rhombohedral TaYO₂S₂ (R-3m); SevenNet-0 (machine-learned potential); c11: 251.0 GPa; c12: 207.3 GPa; c13: 59.24 GPa; c33: 137.4 GPa; c44: -49.63 GPa
monoclinic Ta₃HfO₈ (C2/m); PBEsol; D(E) averaged from about 0.4 eV below to about 0.4 eV above EF: 0.435 states/eV per atom
tetragonal SnFeCa₂O₆ (P4/mmm), using the Sr₂FeSnO₆ cell parameters; PBEsol; maximum spin magnetic moment on a single atom: 2.807 μB
tetragonal NbTa₂K₃Se₉ (P4/mmm); PBE (remark: doubtful: it includes the strain energy of another functional's geometry); enthalpy of formation: -0.75 eV atom⁻¹